Computed values

- SrCrF$_4$ (space group #15): r2SCAN+SOC magnetic anisotropy constant 0.71 MJ/m³, magnetic anisotropy energy 0.39 meV per magnetic atom, magnetic anisotropy field 3.4 T, magnetic hardness parameter 1.79, bound on the energy product 56 kJ/m³, spin magnetisation 0.53 T